Formula & Symmetry & Case & Method & Remark & Result \\
\hline
HfZr5Se6 & P-62m & - & DFT (PBEsol) & - & near-Fermi-level density of states (DOS, window half-width ≈ 0.4 eV) 0.447 states/eV per atom; modulus of rigidity (Hill average) 39.83 GPa; Young's modulus (Voigt–Reuss–Hill average) 106.5 GPa; second-order elastic constant C11 140.7 GPa; second-order elastic constant C12 100.7 GPa; second-order elastic constant C13 75.42 GPa \\
Cr3C2 & Pnma & at 1.5 GPa & DFT-LDA & - & near-Fermi-level density of states (DOS, window half-width ≈ 0.4 eV) 0.697 states/eV per atom \\
In4SnC2S & P-6m2 & - & WC & - & theoretical bandgap energy 0.00 eV \\
Fe2WCSn & P4/mmm & -2% isotropic strain within the (001) plane & DFT (PBEsol) & - & near-Fermi-level density of states (DOS, window half-width ≈ 0.2 eV) 0.722 states/eV per atom; spin polarisation in the vicinity of the Fermi level -25.29 %; max. atomic spin moment m_s 1.645 μ_B; M_orb for the most magnetic atomic species 0.063 μ_B; strain energy 16.63 meV/atom; half-trace of the in-plane stress tensor (compression negative) -10.78 GPa \\
Hf3C2N & P-3m1 & - & PBEsol+D3(BJ)-ATM & - & near-Fermi-level density of states (DOS, window half-width ≈ 0.2 eV) 0.159 states/eV per atom \\
NiTa2O6 & Cmmm & - & DFT (PBEsol) & not the ground state & theoretical bandgap energy 0.17 eV \\
ordered GeS0.4Se0.6 & I4/mmm & - & HSE06 hybrid DFT & - & theoretical lowest direct bandgap 0.152 eV \\
IrPt & R-3m & - & DFT (PBEsol) & - & near-Fermi-level density of states (DOS, window half-width ≈ 0.2 eV) 1.314 states/eV per atom; Fermi-surface average of v_F 4.906 10⁵ m/s; modulus of rigidity (Hill average) 146.9 GPa; Young's modulus (Voigt–Reuss–Hill average) 385.0 GPa; relative energy vs. the I41/amd polymorph 16.80 meV/atom; Hill-averaged Poisson ratio 0.311 \\
K3AlF6 & Fm-3m & started as Immm & evGW0@r²SCAN & doubtful: differences from other cells or methods may come from unequal k-meshes, smearings or other settings & theoretical bandgap energy 11.10 eV \\
V3B4 & Immm & external pressure of 6 GPa & DFT (PBEsol) & - & theoretical bandgap energy 0.00 eV \\
MgHfSi2O7 & C2 & - & r2SCAN meta-GGA & - & atomic volume 11.4 Å3/atom \\
KZnBi & P4/nmm & - & r2SCAN meta-GGA & - & lattice constant a 4.753 Å; cell length c 8.161 Å; ρ_calc 5.645 g cm⁻³; mean NN distance 3.093 Å \\
NiPd3Ge4 & Pm & - & DFT (PBEsol) & - & theoretical bandgap energy 0.00 eV \\
Y2Zn17 & R-3m & +2.4% isotropic strain within the (0001) plane & DFT (PBEsol) & - & optical reflectivity at a wavelength of 589 nm 66.48 %; refractive index n (λ = 193 nm) 0.403; k (193 nm) 2.095 \\
WC-type TaC & P-6m2 & - & TPSS & - & near-Fermi-level density of states (DOS, window half-width ≈ 0.2 eV) 0.850 states/eV per atom; Fermi-surface average of v_F 3.627 10⁵ m/s \\
Ag2TeBr6 & R-3 & ordering with R-3 symmetry, 33% of pairs unlike & SevenNet-l3i5 (machine-learned potential) & doubtful: it includes the strain energy of another functional's geometry & total energy with respect to the R-3 configuration with 67% unlike-atom pairs 153.7 meV/atom \\
ordered GeSSe0.5Te0.5 & Pm & - & HSE06+D3(BJ) & - & theoretical bandgap energy 0.00 eV \\
W3Se4 & P6_3/m & - & r2SCAN meta-GGA & - & modulus of rigidity (Hill average) 37.06 GPa; Young's modulus (Voigt–Reuss–Hill average) 94.27 GPa; second-order elastic constant C11 89.78 GPa; second-order elastic constant C12 49.59 GPa; second-order elastic constant C13 47.73 GPa; second-order elastic constant C33 172.7 GPa \\
LiNbO3-type ZnSnO3 & - & ε = +3.6% along [1-100], all other strain components zero & PET-OMat-S (machine-learned potential) & - & strain energy 12.68 meV/atom; uniaxial stress (tension positive) 9.257 GPa \\
CuAu3Ag2In4Sn2 & Fmm2 & - & HSE06 hybrid DFT & - & theoretical bandgap energy 0.00 eV \\
Ti4RuRh & P4/mmm & - & HSE06 hybrid DFT & - & near-Fermi-level density of states (DOS, window half-width ≈ 0.2 eV) 0.477 states/eV per atom \\
CHI3 & P6_3 & external pressure of 8 GPa & DFT-LDA & - & m_h* (harmonic average over directions) 0.446 m_0 \\
TiTa2Mo & Immm & - & r2SCAN meta-GGA & - & atomic volume 17.2 Å3/atom \\
Ta4VW & Pmmm & - & DFT-LDA & - & theoretical bandgap energy 0.00 eV \\